{"compound": "Al diffusion along the Σ11 (113)[1-10] symmetric tilt grain boundary in bcc Mo", "method": "r2SCAN", "remark": "this method missed its lab check", "ΔE_sub of Al relative to the most stable Al state there [eV]": 0.00, "relative stability of the Al_Mo–V_Mo pair (energy above the most stable Al state there) [eV]": 1.26, "ΔE_int for Al (interstitial or interstitialcy, relative to the most stable Al state there) [eV]": 0.99}
{"compound": "bulk diffusion of Al in Ir", "method": "RPBE", "remark": "the same calculation in r2SCAN missed its lab check", "ΔE_sub of Al relative to the most stable Al state there [eV]": 0.00, "relative stability of the Al_Ir–V_Ir pair (energy above the most stable Al state there) [eV]": 1.52}
{"compound": "Al transport along the Σ9 (221) symmetric [1-10]-tilt grain boundary in face-centered cubic Rh", "method": "PBEsol", "remark": "the same calculation in r2SCAN missed its lab check", "ΔE_sub of Al relative to the most stable Al state there [eV]": 0.00, "relative stability of the Al_Rh–V_Rh pair (energy above the most stable Al state there) [eV]": 1.35, "ΔE_int for Al (interstitial or interstitialcy, relative to the most stable Al state there) [eV]": 1.01}